Within transition-state theory on optB88-vdW//r2SCAN+rVV10, the reaction [C4H9S]* + SiH3(NSi2H6) → NSi2H6* + [C4H9S]SiH3 at a full inhibitor layer of butanethiol (bound by BuSH → C4H9S* + ½ H2; 6.1 per nm²), less one molecule per cell, on Cu(111) (clean surface) (1.48 nm² slab cell, gas phase at 10 Pa) (remark: not checked against measurements; an unconfirmed saddle; other bonds change too; with estimated vibrations) is found to have a common logarithm of the forward reaction rate coefficient (per second, from the adsorbed state) at 250 °C of -15.0.
H2 adsorbed on TiN(111), with a full layer of O in the places of the next N, and H on one O in three, carrying the product of O-H* + MoOCl4 → O-MoOCl3* + HCl (0.93 nm² cell) was studied in RPBE//r2SCAN+rVV10 (remark: not checked against measurements; the precursor's own reaction is doubtful), where its adsorption energy for molecular (undissociated) adsorption, negative if favorable equals 0.04 eV.
The reaction SiH3(NiPr2) → SiH3* + NiPr2* (SiH3(NiPr2) = (diisopropylamino)silane) at a full inhibitor layer of aniline (bound by aniline → C6H6N* + ½ H2; 2.7 per nm²) on W(110) (clean surface) (1.48 nm² slab cell, gas phase at 10 Pa) was studied in transition-state theory on r2SCAN+rVV10 (remark: not checked against measurements; from a constrained structure, not a true saddle; the inhibitors move aside, over an unknown barrier; with estimated vibrations), where its log10(A / s⁻¹) for the reaction from the adsorbed state at 250 °C equals 13.1 and its common logarithm of the forward reaction rate coefficient (per second, from the adsorbed state) at 250 °C equals -19.6.
The reaction C2H5* + H2 → C2H6 + H* at a full inhibitor layer of iodoethane (bound by EtI → C2H5* + I*; 2.6 per nm²) on Mo(110) (clean surface) (1.54 nm² slab cell, gas phase at 10 Pa) was studied in transition-state theory on optB88-vdW//r2SCAN+rVV10 (remark: r2SCAN+rVV10 missed its lab check on layers' densities and losses), where its Arrhenius-form activation energy for release of the gaseous product from the surface at 250 °C equals 0.26 eV and its log10(k_des/s⁻¹) of the gaseous product at 250 °C equals 11.0.
Within transition-state theory on optB88-vdW//r2SCAN+rVV10, H2O adsorbed on a full inhibitor layer of acetylacetone (enol) (bound by Hacac → C5H7O2* + H*; 2.6 per nm²) on bare C54 TiSi2(001) surface (1.57 nm² supercell) (remark: r2SCAN+rVV10 missed its lab check on layers' densities and losses; includes a rearrangement of the surface; the slab has a lower form) is found to have a base-10 logarithm of the rate constant for desorption of the intact molecule in s⁻¹ at 150 °C of 12.1.
Within transition-state theory on rev-vdW-DF2//r2SCAN+rVV10, the reaction Ge-H* + Hf(NEtMe)4 → Ge-Hf(NEtMe)3* + HNEtMe (Hf(NEtMe)4 = tetrakis(ethylmethylamido)hafnium) on Si0.5Ge0.5(100)-(2×1), with one H on each dimer atom (1.22 nm² cell, gas at 10 Pa) (remark: this method missed its lab check on sticking probabilities; crowded by its periodic images; one random arrangement of the alloy) is found to have a log10 of the net rate per site in s⁻¹ at 150 °C, for this reaction in the absence of competing ones of 2.6, a log10 of the net rate per site in s⁻¹ at 250 °C, for this reaction in the absence of competing ones of 1.6, a log10 of the net rate per site in s⁻¹ at 350 °C, for this reaction in the absence of competing ones of 0.9 and a log10 of the net rate per site in s⁻¹ at 450 °C, for this reaction in the absence of competing ones of 0.3.
The reaction HfCl4 → HfCl3* + Cl* on monoclinic HfO2(001) (aminated, bridging NH2: 3.8 nm⁻², bridging OH: 3.8 nm⁻²) (1.06 nm² slab cell, gas phase at 10 Pa) was studied in transition-state theory on optB88-vdW//r2SCAN+rVV10 (remark: r2SCAN+rVV10 missed its lab check on sticking probabilities; a lower path may exist; the slab has a lower form; with estimated vibrations), where its common logarithm of the forward reaction rate coefficient (per second, from the adsorbed state) at 250 °C equals -2.6.
Within optB88-vdW//r2SCAN+rVV10, the reaction [C5H5N]* + Ru(tmm)(CO)3 → [C5H5N]Ru(tmm)(CO)2* + CO (Ru(tmm)(CO)3 = tricarbonyl(trimethylenemethane)ruthenium) at a full inhibitor layer of pyridine (bound by pyridine → pyridine*; 1.9 per nm²), less one molecule per cell, on disordered RuO2 layer on Ru(0001), with 3.8 OH per nm² (a model of ruthenium's native oxide) (1.57 nm² cell) (remark: not checked against measurements; a product has no bond to the surface, and might desorb; its electronic state is in doubt; one patch of a glass that a learned potential made; other bonds change too) is found to have a ΔEr for forming the adsorbed products from the non-interacting reactants of 0.03 eV and a ΔE, separated reactants → separated products of 1.03 eV.
The reaction O-[C6H11]* + Hf(NMe2)4 → O-Hf(NMe2)3* + [C6H11]NMe2* (Hf(NMe2)4 = tetrakis(dimethylamido)hafnium) at a full inhibitor layer of 3-hexyne (bound by hexyne + H* → C6H11*; 2.8 per nm²) on wurtzite CoO(0001) with 5.7 bridging OH per nm² (a model of native cobalt oxide) (1.40 nm² supercell) was studied in r2SCAN+rVV10 (remark: not checked against measurements; from a constrained structure, not a true saddle; other bonds change too), where its energy of the transition state with respect to the separated reactants equals 3.09 eV and its activation barrier relative to the adsorbed state equals 3.70 eV.
Within transition-state theory on optB88-vdW//r2SCAN+rVV10, the reaction O-H* + RuO4 → O-RuO3(OH)* at a full inhibitor layer of (dimethylamino)dimethyl(octyl)silane (bound by SiMe2(nOct)(NMe2) + H* → SiC10H23* + C2H7N; 2.8 per nm²) on a-SiO2 slab with 4.1 surface OH per nm² (1.45 nm² slab cell, gas phase at 10 Pa) (remark: not checked against measurements; an unconfirmed saddle; one patch of a glass that a learned potential made; the slab has a lower form; with estimated vibrations) is found to have a common logarithm of the forward reaction rate coefficient (per second, from the adsorbed state) at 250 °C of -5.9.
Bis(ethylcyclopentadienyl)ruthenium adsorbed on a full inhibitor layer of (diethylamino)trimethylsilane (bound by SiMe3(NEt2) → SiC7H18N* + ½ H2; 1.9 per nm²) on Ru(0001) (clean surface) (1.57 nm² supercell) was studied in rev-vdW-DF2//r2SCAN+rVV10 (remark: not checked against measurements), where its adsorption energy for molecular (undissociated) adsorption, negative if favorable equals -0.55 eV.
Within rev-vdW-DF2//r2SCAN+rVV10, the reaction O-[C6H11]* + Ru(EtCp)2 → O-Ru(EtCp)* + [C6H11]EtCp (Ru(EtCp)2 = bis(ethylcyclopentadienyl)ruthenium) at a full inhibitor layer of 3-hexyne (bound by hexyne + H* → C6H11*; 2.7 per nm²), less one molecule per cell, on amorphous WO3 slab with a surface OH density of 4.1 per nm², modeling the native oxide on tungsten (1.46 nm² supercell) (remark: not checked against measurements; from a constrained structure, not a true saddle; one patch of a glass that a learned potential made) is found to have an energy of the transition state with respect to the separated reactants of 4.34 eV and an activation barrier relative to the adsorbed state of 5.18 eV.
The reaction Ru(EtCp)(NC4H4) → C11H12NRu* + H* (by C-H scission; Ru(EtCp)(NC4H4) = (ethylcyclopentadienyl)(pyrrolyl)ruthenium) on Co(0001) (clean surface) (0.84 nm² slab cell, gas phase at 10 Pa) was studied in transition-state theory on rev-vdW-DF2//r2SCAN+rVV10 (remark: this method missed its lab check on sticking probabilities; a higher saddle may lie on the way; crowded by its periodic images; the adsorbed molecule has a nearly broken bond), where its Arrhenius activation energy at 250 °C, relative to the adsorbed state equals 1.14 eV and its common logarithm of the forward reaction rate coefficient (per second, from the adsorbed state) at 250 °C equals 1.9.
Within RPBE//r2SCAN+rVV10, the reaction Ru(acac)2(CO)2 → C12H13O6Ru* + H* (by C-H scission; Ru(acac)2(CO)2 = bis(acetylacetonato)dicarbonylruthenium) on Pt(111) (clean surface) (1.67 nm² supercell) (remark: r2SCAN+rVV10 missed its lab check on barriers; its electronic state is in doubt) is found to have an energy of the transition state with respect to the separated reactants of 1.96 eV.
The reaction O-H* + MoCl5 → O-MoCl4* + HCl at a full inhibitor layer of (dimethylamino)trimethylsilane (bound by SiMe3(NMe2) + H* → SiC3H9* + C2H7N; 2.7 per nm²), less one molecule per cell, on amorphous MoO3 with 4.1 OH per nm² (a model of molybdenum's native oxide) (1.46 nm² cell, gas at 10 Pa) was studied in transition-state theory on rev-vdW-DF2//r2SCAN+rVV10 (remark: not checked against measurements; from a constrained structure, not a true saddle; one patch of a glass that a learned potential made; the products lie above the transition state; with estimated vibrations), where its Arrhenius activation energy at 400 °C, relative to the adsorbed state equals 0.64 eV, its common logarithm of the forward reaction rate coefficient (per second, from the adsorbed state) at 400 °C equals 8.4 and its log10 of the reaction probability per surface collision at 400 °C equals -2.4.
Within transition-state theory on rev-vdW-DF2//r2SCAN+rVV10, MoO2Cl2 adsorbed on a full inhibitor layer of trimethoxy(phenyl)silane (bound by SiPh(OMe)3 + H* → SiC8H11O2* + CH4O; 1.8 per nm²), less one molecule per cell, on a-Al2O3 slab with 7.2 surface OH per nm² (1.11 nm² slab cell, gas phase at 10 Pa) (remark: not checked against measurements; one patch of a glass that a learned potential made; the slab has a lower form; with estimated vibrations) is found to have a log10 θeq of the intact molecule at 400 °C, neglecting reactions of -5.6.
Within transition-state theory on rev-vdW-DF2//r2SCAN+rVV10 (no better than guessing on published processes), the initial uptake of (cyclopentadienyl)tris(dimethylamido)hafnium with no inhibitor on pristine Ir(111) compared to a-SiO2 with a surface OH density of 4.1 per nm² (precursor supplied at 10 Pa) (remark: this method missed its lab check on sticking probabilities; first steps on ideal surfaces, not a film's selectivity; one patch of a glass that a learned potential made; the slab has a lower form; this approach missed its lab check on selectivity; uptake on Ir(111) may be too high) is found to have a log10 of the relative uptake rate on Ir(111) versus SiO2 at 150 °C of 0.0, a log10 of the relative uptake rate on Ir(111) versus SiO2 at 250 °C of 0.0 and a log10 of the relative uptake rate on Ir(111) versus SiO2 at 350 °C of 0.0.
Within rev-vdW-DF2//r2SCAN+rVV10, H2 adsorbed on Si(100)-(2×1), with one H on each dimer atom, carrying the product of MoOCl4 → MoOCl3* + Cl* (opening one of the surface's Si-Si bonds) (1.18 nm² cell) (remark: not checked against measurements; the precursor's own reaction is doubtful) is found to have an adsorption energy for molecular (undissociated) adsorption, negative if favorable of -0.05 eV.